monoclinic ZnBeCd2S2Se2 (Pm)
functional: DFT-HSE06
remark: doubtful: it includes the strain energy of another functional's geometry
energy of mixing from CdZnSSe and CdBeSSe in the Pmn21 structure: 6.964 meV/atom